Computed values

| Crystal | Symmetry | System | Method | Remark | Result |
|---|---|---|---|---|---|
| Si6CN7 | P1 | close pair | PET-OMat-S (machine-learned potential) | - | pair interaction energy (negative = attractive) -0.227 eV |
| antifluorite Na2Se | Fm-3m | (110) surface, 9.7 Å film | r2SCAN | - | surface formation energy 0.40 J/m^2 |
| CrMoAs2I2 | - | nanosheet | LDA | doubtful: the cells may differ in a second way, such as a distortion that only some of them made, so their differences needn't come from the stated change | work function Φ 4.47 eV |
| MgScSe2I | I-4m2, #119 | - | MACE-MPA-0 (machine-learned potential) | - | enthalpy of formation -1.27 eV/atom |
| fcc copper | - | Hf on a lattice site (Hf_Cu), 1 in 27 | PBEsol | - | electronic DOS in a window of about ±0.4 eV centered on the Fermi energy 0.338 states/eV per atom |
| ScSe | - | (001) film, about 8 Å thick, with Pb for the outermost Sc | LDA+SOC | - | electronic DOS in a window of about ±0.2 eV centered on the Fermi energy 0.378 states/eV per atom |
| V4AlC3 MAX phase | P63/mmc | - | LDA | - | electronic DOS in a window of about ±0.4 eV centered on the Fermi energy 0.373 states/eV per atom |
| NaLiTa2O6 | R3 | - | HSE06 | doubtful: it includes the strain energy of another functional's geometry | enthalpy of mixing ΔH_mix from the R3c end members LiTaO3 and NaTaO3 18.61 meV atom⁻¹ |
| TiGeSi | Imm2, #44 | - | vdW-DF-C09 | doubtful: it includes the strain energy of another functional's geometry | enthalpy of formation -0.38 eV/atom |
| Zr6GaTe2 (zirconium gallium telluride) | P-62m, #189 | - | r2SCAN | - | computed energy band gap 0.00 eV |
| TiSnS4 (titanium tin sulfide) | P2/m, #10 | nanosheet, 1 layer | PBE+D3(BJ) | - | electron affinity (EA) 6.30 eV |
| intermetallic MnFe3 | P4/mmm, #123 | neutral Fe vacancy (V_Fe) (next to 8 Fe), 32-atom cell, Mn-rich | PET-OMat-S (machine-learned potential) | - | formation energy E_f 2.34 eV |